Q: What does DFT-HSE06 give for rhombohedral V2CuC [R3m, No. 160]?
A: The E_form is -0.28 eV per atom.

Q: What does MACE-MPA-0 (machine-learned potential) give for Ti3WPt2 [P4/mmm]?
A: The E_form is -0.65 eV per atom.